Ga1 In1 Se4 Zn1 in I-4 by r²SCAN+rVV10 → lowest optical phonon frequency at Γ 70 cm^-1, frequency of the highest optical mode at the Γ point (LO–TO splitting included) 279 cm^-1
Ga1 Na1 Te2 in I4/mcm by r²SCAN+rVV10 → lowest optical phonon frequency at Γ 65 cm^-1, frequency of the highest optical mode at the Γ point (LO–TO splitting included) 233 cm^-1, mean infrared-active phonon frequency 92 cm^-1
Li2P2S6 in C2/m by r²SCAN+D4 → lowest optical phonon frequency at Γ 16 cm^-1, frequency of the highest optical mode at the Γ point (LO–TO splitting included) 674 cm^-1, minimum principal static dielectric constant εs,min 5.72
As2 Te2 W1 in P3m1 by r²SCAN+rVV10 → lowest optical phonon frequency at Γ 23 cm^-1, frequency of the highest optical mode at the Γ point (LO–TO splitting included) 315 cm^-1
Ba3 K3 P2 Sb1 in P-62m by r²SCAN+rVV10 → lowest optical phonon frequency at Γ 8 cm^-1, frequency of the highest optical mode at the Γ point (LO–TO splitting included) 222 cm^-1, mean infrared-active phonon frequency 8 cm^-1
Re3SnAs6 in R-3m by r²SCAN+rVV10 → lowest optical phonon frequency at Γ 73 cm^-1, frequency of the highest optical mode at the Γ point (LO–TO splitting included) 281 cm^-1
thallium(I) metaphosphate in P-42_1c by r²SCAN+rVV10 → lowest optical phonon frequency at Γ 22 cm^-1, frequency of the highest optical mode at the Γ point (LO–TO splitting included) 1294 cm^-1, mean infrared-active phonon frequency 43 cm^-1
Ge1 I2 Sn1 Te1 in P3m1 by r²SCAN+rVV10 → lowest optical phonon frequency at Γ 19 cm^-1, frequency of the highest optical mode at the Γ point (LO–TO splitting included) 166 cm^-1, mean infrared-active phonon frequency 19 cm^-1
Br3 Cl1 Li2 O4 in P-1 by r²SCAN+rVV10 → lowest optical phonon frequency at Γ 38 cm^-1, frequency of the highest optical mode at the Γ point (LO–TO splitting included) 869 cm^-1
antiperovskite Sr3SbN by r²SCAN+rVV10 → lowest optical phonon frequency at Γ 80 cm^-1, frequency of the highest optical mode at the Γ point (LO–TO splitting included) 361 cm^-1, mean infrared-active phonon frequency 107 cm^-1
Ga1 I1 Te1 in P2_1/c by r²SCAN+rVV10 → lowest optical phonon frequency at Γ 32 cm^-1, frequency of the highest optical mode at the Γ point (LO–TO splitting included) 246 cm^-1, minimum principal static dielectric constant εs,min 5.73
As1 Po2 Zr2 in R-3m by r²SCAN+rVV10 → lowest optical phonon frequency at Γ 56 cm^-1, maximum zone-center phonon frequency without the nonanalytic correction 239 cm^-1
As1 Bi1 S2 Te1 in R3m by r²SCAN+rVV10 → lowest optical phonon frequency at Γ 42 cm^-1, frequency of the highest optical mode at the Γ point (LO–TO splitting included) 268 cm^-1, mean infrared-active phonon frequency 76 cm^-1
Br3 Cl3 Ge2 Pb1 in P3 by r²SCAN+rVV10 → lowest optical phonon frequency at Γ 40 cm^-1, frequency of the highest optical mode at the Γ point (LO–TO splitting included) 293 cm^-1, summed width of the hyperbolic frequency windows 145 cm^-1, lowest IR-active phonon frequency 40 cm^-1
O5 Po2 Tl2 in I-4m2 by r²SCAN+rVV10 → lowest optical phonon frequency at Γ -27 cm^-1, frequency of the highest optical mode at the Γ point (LO–TO splitting included) 670 cm^-1
K2CuSb in Cmcm by r²SCAN+rVV10 → lowest optical phonon frequency at Γ -15 cm^-1, frequency of the highest optical mode at the Γ point (LO–TO splitting included) 253 cm^-1
Br4 Li2 Mg1 in I-42m by r²SCAN+rVV10 → lowest optical phonon frequency at Γ 56 cm^-1, frequency of the highest optical mode at the Γ point (LO–TO splitting included) 385 cm^-1, mean infrared-active phonon frequency 210 cm^-1
Li1 Sb1 Sr1 in P6_3/mmc by r²SCAN+rVV10 → lowest optical phonon frequency at Γ 81 cm^-1, frequency of the highest optical mode at the Γ point (LO–TO splitting included) 386 cm^-1, mean infrared-active phonon frequency 90 cm^-1
Cl1 I2 Ir1 in P-1 by r²SCAN+rVV10 → lowest optical phonon frequency at Γ 60 cm^-1, frequency of the highest optical mode at the Γ point (LO–TO splitting included) 290 cm^-1
Ti4NiH5 in Imm2 by DFT-PBEsol → lowest optical phonon frequency at Γ 110 cm^-1, maximum zone-center phonon frequency without the nonanalytic correction 1410 cm^-1, frequency of H vibrating in phase with its periodic images 1279 cm^-1
Br6 Cu1 Na2 Sb1 in R3 by r²SCAN+rVV10 → lowest optical phonon frequency at Γ 40 cm^-1, frequency of the highest optical mode at the Γ point (LO–TO splitting included) 214 cm^-1
Tl3MoH5TeO9 in P1 by r²SCAN+rVV10 → lowest optical phonon frequency at Γ 34 cm^-1, frequency of the highest optical mode at the Γ point (LO–TO splitting included) 3467 cm^-1
LiLaAs2 in P4/nmm by DFT (r2SCAN) → lowest optical phonon frequency at Γ -206 cm^-1, maximum zone-center phonon frequency without the nonanalytic correction 405 cm^-1
Ba2 Cd1 Pd1 in Amm2 by DFT (r2SCAN) → lowest optical phonon frequency at Γ 43 cm^-1, maximum zone-center phonon frequency without the nonanalytic correction 121 cm^-1
Au3 K1 Rb2 Sb2 in R-3m by r²SCAN+rVV10 → lowest optical phonon frequency at Γ 28 cm^-1, frequency of the highest optical mode at the Γ point (LO–TO splitting included) 195 cm^-1
Bi4 O7 in P2_12_12_1 by r²SCAN+rVV10 → lowest optical phonon frequency at Γ 40 cm^-1, frequency of the highest optical mode at the Γ point (LO–TO splitting included) 657 cm^-1, mean infrared-active phonon frequency 77 cm^-1
potassium hexafluoroarsenate(V) in F-43m by r²SCAN+rVV10 → lowest optical phonon frequency at Γ 56 cm^-1, frequency of the highest optical mode at the Γ point (LO–TO splitting included) 730 cm^-1